We ran DFT-r2SCAN on a cubic Cr4GeS8(100) slab (space group F-43m) (terminated by 2 S, with 2 S and 2 Cr beneath, from the bulk band edges) and found that its ionization potential is 5.8 eV. When a monoclinic Ti2La2O7(100) slab (TiO2-terminated, with TiO beneath, from the bulk band edges) is calculated with DFT-r2SCAN, the ionization potential is 6.2 eV. When a monoclinic SbAsO4(011) slab (space group P2_1/m) (terminated by a half layer of O, with AsO, a half layer of O and Sb beneath, from the bulk band edges) is calculated with r2SCAN+rVV10, the ionization potential is 8.8 eV. When a X2-Er2SiO5(20-1) slab (O-terminated, with O beneath, from the bulk band edges) is calculated with DFT-r2SCAN (remark: 4f levels left out), the ionization potential is 6.8 eV. We ran DFT-HSE06 on a monoclinic VTaO4(001) slab (space group C2/m) (terminated by 2 O, with VO beneath, from the bulk band edges) and found that its ionization potential is 6.1 eV. We ran DFT-r2SCAN on a monoclinic BeAs2(001) slab (space group C2/c) (BeAs-terminated, with 2 As beneath, from the bulk band edges) and found that its ionization potential is 4.6 eV. When a cubic CrScF6(100) slab (space group Fm-3m) (F-terminated, with ScCrF4 beneath, from the bulk band edges) is calculated with DFT-HSE06, the ionization potential is 10.2 eV. When a rhombohedral Ru3Zr2Sb2(01-15) slab (space group R3m) (Sb-terminated, with Ru beneath, from the bulk band edges) is calculated with DFT-r2SCAN, the ionization potential is 4.1 eV. When a hexagonal Bi2SrO6(10-10) slab (space group P6_3/mcm) (terminated by a half layer of SrO2, with Bi beneath, from the bulk band edges) is calculated with DFT-r2SCAN, the ionization potential is 7.5 eV. When a cubic Cr5AlSe8(111) slab (space group F-43m) (Cr-terminated, with 4 Se beneath, from the bulk band edges) is calculated with DFT-r2SCAN, the ionization potential is 6.4 eV. We ran DFT-r2SCAN on a scheelite-type TcAgO4(101) slab (space group I4_1/a) (Ag-terminated, with O beneath, from the bulk band edges) and found that its ionization potential is 6.7 eV. When a tetragonal Cu2Bi2O2TeS(100) slab (space group P4mm) (BiCuOTe-terminated, with BiCuOS beneath, from the bulk band edges) is calculated with DFT-HSE06, the ionization potential is 4.3 eV.